Simulation summary

La$_5$CuBi$_3$ [#193], Pd replacing Cu (Pd$_{Cu}$), 1 in 4 / r2SCAN meta-GGA / N(E) within ~0.4 eV of E$_F$: 1.003 states/eV per atom
Rh$_2$ZnIn$_5$ [#84], neutral In-on-Zn antisite (In$_{Zn}$), 32-atom cell / r2SCAN+D3(BJ)-ATM+SOC / N(E) within ~0.4 eV of E$_F$: 0.312 states/eV per atom
Ru$_5$Rh$_4$Pt [#6] / r2SCAN meta-GGA / N(E) within ~0.4 eV of E$_F$: 1.139 states/eV per atom
FeCoPd$_6$ [#123], Ir replacing Co (Ir$_{Co}$), 1 in 4 / DFT (PBEsol) / N(E) within ~0.4 eV of E$_F$: 1.232 states/eV per atom / DOS spin polarization near E$_F$: -45.68 % / total magnetization of the cell: 26.97 μ_B / largest atomic spin magnetic moment: 3.252 μ_B